Computed values

AuTi5N4 (R-3m) / a learned potential, on slabs that it relaxed and DFT didn't / weighted surface energy ⟨γ⟩ from the Wulff construction (slabs optimised with an ML potential, not with DFT): 1.89 J m-2 / area fraction of the dominant facet family in the Wulff shape (MLIP-relaxed slabs, no DFT relaxation): 82.4 % / flatness of the equilibrium crystal shape from slabs relaxed with a machine-learning potential rather than DFT: 1.03 / elongation of the Wulff construction from slabs optimized with a machine learning interatomic potential but not with DFT: 1 / sphericity Ψ of the Wulff construction from slabs optimized with a machine-learned interatomic potential and not with DFT: 0.84
Mn3CrSe6 (R-3) / a learned potential, on slabs that it relaxed and DFT didn't / weighted surface energy ⟨γ⟩ from the Wulff construction (slabs optimised with an ML potential, not with DFT): 0.60 J m-2 / area fraction of the dominant facet family in the Wulff shape (MLIP-relaxed slabs, no DFT relaxation): 43 % / flatness of the equilibrium crystal shape from slabs relaxed with a machine-learning potential rather than DFT: 1 / elongation of the Wulff construction from slabs optimized with a machine learning interatomic potential but not with DFT: 1 / sphericity Ψ of the Wulff construction from slabs optimized with a machine-learned interatomic potential and not with DFT: 0.93
NiSc<sub>7</sub>Br<sub>12</sub> (No. 148) / a learned potential, on slabs that it relaxed and DFT didn't / weighted surface energy ⟨γ⟩ from the Wulff construction (slabs optimised with an ML potential, not with DFT): 0.32 J m-2 / area fraction of the dominant facet family in the Wulff shape (MLIP-relaxed slabs, no DFT relaxation): 65 % / flatness of the equilibrium crystal shape from slabs relaxed with a machine-learning potential rather than DFT: 1 / elongation of the Wulff construction from slabs optimized with a machine learning interatomic potential but not with DFT: 1.89 / sphericity Ψ of the Wulff construction from slabs optimized with a machine-learned interatomic potential and not with DFT: 0.865
CuNbO<sub>3</sub> (No. 12) / a learned potential, on slabs that it relaxed and DFT didn't / weighted surface energy ⟨γ⟩ from the Wulff construction (slabs optimised with an ML potential, not with DFT): 0.73 J m-2 / area fraction of the dominant facet family in the Wulff shape (MLIP-relaxed slabs, no DFT relaxation): 49 % / flatness of the equilibrium crystal shape from slabs relaxed with a machine-learning potential rather than DFT: 1 / elongation of the Wulff construction from slabs optimized with a machine learning interatomic potential but not with DFT: 1.18 / sphericity Ψ of the Wulff construction from slabs optimized with a machine-learned interatomic potential and not with DFT: 0.90
Al<sub>2</sub>HfO<sub>5</sub> (No. 63) / a learned potential, on slabs that it relaxed and DFT didn't / weighted surface energy ⟨γ⟩ from the Wulff construction (slabs optimised with an ML potential, not with DFT): 1.34 J m-2 / area fraction of the dominant facet family in the Wulff shape (MLIP-relaxed slabs, no DFT relaxation): 57 % / flatness of the equilibrium crystal shape from slabs relaxed with a machine-learning potential rather than DFT: 1.15 / elongation of the Wulff construction from slabs optimized with a machine learning interatomic potential but not with DFT: 1.02 / sphericity Ψ of the Wulff construction from slabs optimized with a machine-learned interatomic potential and not with DFT: 0.87
Cu2HgGeTe2Se2 (C2) / a learned potential, on slabs that it relaxed and DFT didn't / weighted surface energy ⟨γ⟩ from the Wulff construction (slabs optimised with an ML potential, not with DFT): 0.48 J m-2 / area fraction of the dominant facet family in the Wulff shape (MLIP-relaxed slabs, no DFT relaxation): 23 % / flatness of the equilibrium crystal shape from slabs relaxed with a machine-learning potential rather than DFT: 1.22 / elongation of the Wulff construction from slabs optimized with a machine learning interatomic potential but not with DFT: 1.01 / sphericity Ψ of the Wulff construction from slabs optimized with a machine-learned interatomic potential and not with DFT: 0.94
Ag<sub>3</sub>SnSe<sub>4</sub> (No. 121), face: (0 0 1) / a learned potential, on slabs that it relaxed and DFT didn't / weighted surface energy ⟨γ⟩ from the Wulff construction (slabs optimised with an ML potential, not with DFT): 0.32 J m-2 / area fraction of the dominant facet family in the Wulff shape (MLIP-relaxed slabs, no DFT relaxation): 50 % / flatness of the equilibrium crystal shape from slabs relaxed with a machine-learning potential rather than DFT: 1 / elongation of the Wulff construction from slabs optimized with a machine learning interatomic potential but not with DFT: 1 / sphericity Ψ of the Wulff construction from slabs optimized with a machine-learned interatomic potential and not with DFT: 0.95 / A({001})/A<sub>total</sub> in the Wulff construction (slabs relaxed by MLIP only, not DFT): 1.6 %
C16 Zr<sub>2</sub>Rh / a learned potential, on slabs that it relaxed and DFT didn't / weighted surface energy ⟨γ⟩ from the Wulff construction (slabs optimised with an ML potential, not with DFT): 2.07 J m-2 / area fraction of the dominant facet family in the Wulff shape (MLIP-relaxed slabs, no DFT relaxation): 50.9 % / flatness of the equilibrium crystal shape from slabs relaxed with a machine-learning potential rather than DFT: 1 / elongation of the Wulff construction from slabs optimized with a machine learning interatomic potential but not with DFT: 1.06 / sphericity Ψ of the Wulff construction from slabs optimized with a machine-learned interatomic potential and not with DFT: 0.98
La<sub>3</sub>BiO<sub>6</sub> (No. 199) / a learned potential, on slabs that it relaxed and DFT didn't / weighted surface energy ⟨γ⟩ from the Wulff construction (slabs optimised with an ML potential, not with DFT): 0.88 J m-2 / area fraction of the dominant facet family in the Wulff shape (MLIP-relaxed slabs, no DFT relaxation): 67 % / flatness of the equilibrium crystal shape from slabs relaxed with a machine-learning potential rather than DFT: 1 / elongation of the Wulff construction from slabs optimized with a machine learning interatomic potential but not with DFT: 1 / sphericity Ψ of the Wulff construction from slabs optimized with a machine-learned interatomic potential and not with DFT: 0.912
YInO<sub>3</sub> (yttrium indium oxide) (No. 185) / a learned potential, on slabs that it relaxed and DFT didn't / weighted surface energy ⟨γ⟩ from the Wulff construction (slabs optimised with an ML potential, not with DFT): 1.39 J m-2 / area fraction of the dominant facet family in the Wulff shape (MLIP-relaxed slabs, no DFT relaxation): 67 % / flatness of the equilibrium crystal shape from slabs relaxed with a machine-learning potential rather than DFT: 1 / elongation of the Wulff construction from slabs optimized with a machine learning interatomic potential but not with DFT: 1.662 / sphericity Ψ of the Wulff construction from slabs optimized with a machine-learned interatomic potential and not with DFT: 0.90
Bi<sub>2</sub>O<sub>2</sub>Te (bismuth oxytelluride) (No. 139) / a learned potential, on slabs that it relaxed and DFT didn't / weighted surface energy ⟨γ⟩ from the Wulff construction (slabs optimised with an ML potential, not with DFT): 0.58 J m-2 / area fraction of the dominant facet family in the Wulff shape (MLIP-relaxed slabs, no DFT relaxation): 30 % / flatness of the equilibrium crystal shape from slabs relaxed with a machine-learning potential rather than DFT: 1.1 / elongation of the Wulff construction from slabs optimized with a machine learning interatomic potential but not with DFT: 1 / sphericity Ψ of the Wulff construction from slabs optimized with a machine-learned interatomic potential and not with DFT: 0.97
Na2AgF4 (P21/c) / a learned potential, on slabs that it relaxed and DFT didn't / weighted surface energy ⟨γ⟩ from the Wulff construction (slabs optimised with an ML potential, not with DFT): 0.36 J m-2 / area fraction of the dominant facet family in the Wulff shape (MLIP-relaxed slabs, no DFT relaxation): 39 % / flatness of the equilibrium crystal shape from slabs relaxed with a machine-learning potential rather than DFT: 1.34 / elongation of the Wulff construction from slabs optimized with a machine learning interatomic potential but not with DFT: 1.43 / sphericity Ψ of the Wulff construction from slabs optimized with a machine-learned interatomic potential and not with DFT: 0.815
Rb<sub>5</sub>DyO<sub>4</sub> (No. 61) / a learned potential, on slabs that it relaxed and DFT didn't / weighted surface energy ⟨γ⟩ from the Wulff construction (slabs optimised with an ML potential, not with DFT): 0.40 J m-2 / area fraction of the dominant facet family in the Wulff shape (MLIP-relaxed slabs, no DFT relaxation): 68 % / flatness of the equilibrium crystal shape from slabs relaxed with a machine-learning potential rather than DFT: 1.13 / elongation of the Wulff construction from slabs optimized with a machine learning interatomic potential but not with DFT: 1.01 / sphericity Ψ of the Wulff construction from slabs optimized with a machine-learned interatomic potential and not with DFT: 0.916
LiInSi<sub>2</sub>O<sub>6</sub> clinopyroxene, face: (1 1 -1) / a learned potential, on slabs that it relaxed and DFT didn't / weighted surface energy ⟨γ⟩ from the Wulff construction (slabs optimised with an ML potential, not with DFT): 1.229 J m-2 / area fraction of the dominant facet family in the Wulff shape (MLIP-relaxed slabs, no DFT relaxation): 57 % / flatness of the equilibrium crystal shape from slabs relaxed with a machine-learning potential rather than DFT: 1.01 / elongation of the Wulff construction from slabs optimized with a machine learning interatomic potential but not with DFT: 1.3 / sphericity Ψ of the Wulff construction from slabs optimized with a machine-learned interatomic potential and not with DFT: 0.88 / surface area contribution of {11−1} to the equilibrium morphology (slabs optimised with an ML potential, not DFT): 20 %
CuNbO3F (P-1) / a learned potential, on slabs that it relaxed and DFT didn't / weighted surface energy ⟨γ⟩ from the Wulff construction (slabs optimised with an ML potential, not with DFT): 0.81 J m-2 / area fraction of the dominant facet family in the Wulff shape (MLIP-relaxed slabs, no DFT relaxation): 33 % / flatness of the equilibrium crystal shape from slabs relaxed with a machine-learning potential rather than DFT: 1.27 / elongation of the Wulff construction from slabs optimized with a machine learning interatomic potential but not with DFT: 1.22 / sphericity Ψ of the Wulff construction from slabs optimized with a machine-learned interatomic potential and not with DFT: 0.898
cubic scandium dodecaboride, face: (1 0 0) / a learned potential, on slabs that it relaxed and DFT didn't / weighted surface energy ⟨γ⟩ from the Wulff construction (slabs optimised with an ML potential, not with DFT): 3.08 J m-2 / area fraction of the dominant facet family in the Wulff shape (MLIP-relaxed slabs, no DFT relaxation): 39 % / flatness of the equilibrium crystal shape from slabs relaxed with a machine-learning potential rather than DFT: 1 / elongation of the Wulff construction from slabs optimized with a machine learning interatomic potential but not with DFT: 1 / sphericity Ψ of the Wulff construction from slabs optimized with a machine-learned interatomic potential and not with DFT: 0.97 / A({100})/A<sub>total</sub> in the Wulff construction (slabs relaxed by MLIP only, not DFT): 0.00 %